Task: estimate the r2SCAN+rVV10 result for the band of the Ir-H stretch of IrH bonded to 9 Ir (one mode per cell) at the reacting site before the step Me* + H* → CH4 (earlier: CH4 dissociates at a bond to H) on bare Ir(111) (1.0 nm² cell).
Answer: ⟨d⟩ of the stretching bonds 1.591 Å and Cartesian spring constant between the bonded atoms along the internuclear axis 16.6 eV/Å²

Q: What does r2SCAN ΔSCF give for C on O's site next to Zr on Al's site in alpha-Al2O3 (R-3c) (charge +1, atom: C with 1 O at 1.71 Å, 3 Al at 1.97 to 2.03 Å and 1 Zr at 2.16 Å, part of the defect) (remark: such values missed their lab check; less sure, as charge may have moved towards the hole)?
A: The C 1s binding energy minus that of carbon substituting for aluminum in charge state +1 is -8.42 eV and the C 1s XPS shift due to final-state effects (referenced to carbon substituting for aluminum in the +1 charge state) is -0.76 eV.

Q: What does RPBE//r2SCAN+rVV10 give for the etch step (*F)2(*O)2(*OH)GaF → the surface without it + GaF3(g) (GaF3 leaving; once the site has reacted with 3 HF) on clean amorphous InGaZnO4 surface (in-plane supercell area: 1.16 nm2) (remark: not checked against measurements; one patch of a glass that a learned potential made; other bonds change too; the products lie above the transition state; the saddle covers only part of the step; the saddle may be that of another motion)?
A: The energy barrier referenced to an intermediate is 0.64 eV.

Task: estimate the LAK on r2SCAN geometries result for nitrogen-doped InSb (F-43m) with a dopant concentration of 4.5×10²⁰ atoms/cm³ (3.12% of the antimony replaced) (neutral dopants in a periodic supercell, lattice constants fixed at the undoped r2SCAN+rVV10 values, without SOC) (remark: not checked against measurements; the doped cell's gap is inverted; the doped cell is a semimetal).
Answer: dopant-induced shift of the lowest CBM sublevel -0.585 eV, CB-edge spectral weight in the lowest split level 58 %, change in energy on doping of the second-lowest level arising from the conduction band edge splitting 0.428 eV and spectral weight of the second-lowest CBM-derived level 30 %

Q: What does DFT-r2SCAN give for an O atom (bonded to 3 Ga; to 1 In and 3 Ga without the defect; 2.53 Å from the defect) at an O vacancy (charge 0; the missing O was bonded to 3 Ga; nearest metals Ga at 1.6 Å, Ga at 1.7 Å, Ga at 2.3 Å, Ga at 2.9 Å and Ga at 3.1 Å) in a-In-Ga-O (cation ratio In:Ga = 1:2) (remark: not checked against measurements; a learned potential made the glass; with the core hole its sign may differ)?
A: The initial-state ΔBE(O 1s) vs. the O mean in the defect-free film is -0.17 eV and the initial-state O 1s core-level shift (CLS) from the same atom's binding energy in the pristine structure is 0.17 eV.

Task: estimate the optB88-vdW//rev-vdW-DF2 result for Si3H8* → SiH3SiHSiH3* + H* on Ni/Si-terminated NiSi(111) with 8.6 preadsorbed CO per nm² (periodic surface cell of 1.16 square nanometres) (remark: the same calculation in rev-vdW-DF2 missed its lab check on clean surfaces' barriers; the surface itself rearranges; the barrier may be too high, as the path starts above the reactants' lowest state; the layer rearranges into a higher form than its reference, and a lower one may exist).
Answer: forward activation barrier from the adsorbed reactant 1.85 eV

Task: estimate the HISS result for the Sn_Si–Al_Si complex in α-quartz silica (total spin moment of 2 μB in the +1 charge state and 1 μB in the 0 charge state, with a metastable structure in the 0 charge state) (remark: such values missed their lab check).
Answer: vertical transition energy for radiative electron capture, initial charge state +1 6.47 eV and optical ionization energy (vertical) for hole detrapping from charge +1 2.50 eV

Q: What does r2SCAN with HSE06 band edges give for Fe_Zn in MgSe8Zn7 (F-43m, No. 216) (ordered alloy, 24g, Se×4 at 2.46 Å on average) (remark: such peaks were too low in GaN; this method missed its lab check on levels)?
A: The peak emission energy E_em for electron capture at charge +1 (if radiative) is 1.45 eV.

Task: estimate the DFT-HSE06 result for a Si dangling bond (backed by three Si) near the interface of SiO2 on Si0.75Ge0.25(001) strained to Si (0.8 Å into the Si0.75Ge0.25 from interface 2, total charge +1, reaction: Si-F → bare Si + F in a nearby bond) (remark: one path at one site in one model; not checked against measurements).
Answer: transition-state energy relative to the neutral passivated site and a hole at the valence-band top of Si0.75Ge0.25 2.77 eV

Q: What does HSE06 ΔSCF on r2SCAN geometries give for amorphous indium gallium zinc oxide with an atomic ratio of In:Ga:Zn = 3:1:1 (non-defective cell, melt-quench realization 8) (remark: such values missed their lab check; a learned potential made the glass)?
A: The change in the mean O 1s − In 3d binding energy difference relative to crystalline In2O3 is -0.06 eV, the Δ[E_B(O 1s) − E_B(Ga 2p)] (mean binding energies, relative to crystalline β-Ga2O3) is -0.43 eV and the change in the mean O 1s − Zn 2p binding energy difference relative to crystalline ZnO is -0.37 eV.

Task: estimate the DD-PBE0 on HSE06 geometries result for In on P's site in zinc-blende InP (F-43m) (charge -1, spin 1/2, about Cs symmetry, nucleus: P with 4 In at 2.56 to 2.57 Å, 4.26 Å from the atom with the most spin, mean of 2 alike).
Answer: integrated spin magnetization in the atom's Voronoi volume 0.062 electrons

Task: estimate the r2SCAN on HSE06 geometries result for Re_Ti in antiferrodistortive STO (charge +1, spin 1, about C1 symmetry, nucleus: O with 1 Re at 1.91 Å, 1 Ti at 2.07 Å and 2 Sr at 2.71 to 2.72 Å, 1.91 Å from the atom with the most spin, mean of 2 alike) (remark: some of the distortion may be the host's own; the sign means little, as η is near 1).
Answer: nuclear quadrupole coupling constant of ¹⁷O 2.11 MHz

Q: What does DFT-HSE06 give for Ti-doped tetragonal Hf0.75Zr0.25O2 (P42/nmc) with 6.25% of the cation sites substituted (relaxed lattice parameters and positions (zero stress), one Hf23Zr7Ti2O64 SQS, no configurational averaging) (remark: the same calculation in r2SCAN+rVV10 missed its lab check; the tetragonal cell is distorted, and is tetragonal only on average; the cell is held, and may deform if free; linear only in small fields)?
A: The mean static relative permittivity at constant strain is 48.0, the lowest eigenvalue of the clamped static dielectric tensor is 19.0, the middle principal static relative permittivity at fixed strain is 53.5 and the highest principal static k value at fixed strain is 71.4.

Task: estimate the B2GP-PLYP-D3(BJ)//ωB97X-D3(BJ) result for the gas-phase dissociation Cu(thd)2 → Cu(thd) + thd (thd: 2,2,6,6-tetramethyl-3,5-heptanedionato) (remark: not checked against measurements).
Answer: D_0 2.84 eV

Task: estimate the one-shot HSE06 on r2SCAN+rVV10 orbitals and geometries result for an M-phase (P21/c) HfO2 (-111) film with 5 layers of metal ions and vacuum on both sides (adsorbate density 1 HF/44 Å² on each face) (remark: not checked against measurements; sensitive to the arrangement of H; the k-mesh can miss a band edge).
Answer: two-surface average ionization energy (IE) 7.68 eV and mean electron affinity of the two faces 1.76 eV

Q: What does LAK on r2SCAN geometries give for heavily indium-doped GaN (P63mc, 6.25% of the gallium replaced, 2.7×10²¹ dopant atoms/cm³) (periodically doped with neutral impurities, r2SCAN cell parameters from before doping, excluding SOC) (remark: not checked against measurements)?
A: The Ω_cell × rms electron–dopant matrix element M_kk′ for k and k′ 0.61 Å⁻¹ apart at 1.21 eV from the band edge is 41 eV Å³.